{"formula": "Ca2GaAlO5", "sg": "Ima2", "case": "electrons", "xc": "r2SCAN + spin-orbit coupling", "thermoelectric power (TEP) at 600 K with doping of 1e+18 per cubic centimetre [μV/K]": -484, "thermoelectric power (TEP) at 600 K with doping of 1e+19 per cubic centimetre [μV/K]": -289, "thermoelectric power (TEP) at 600 K with doping of 1e+20 per cubic centimetre [μV/K]": -118}
{"formula": "CdInPS", "sg": "R3m", "xc": "r2SCAN meta-GGA", "remark": "signs depend on the cell's orientation", "second-order non-linear optical coefficient d33 [pm/V]": 41.7, "second-order non-linear optical coefficient d22 [pm/V]": -30.9, "second-order non-linear optical coefficient d31 [pm/V]": -18.5}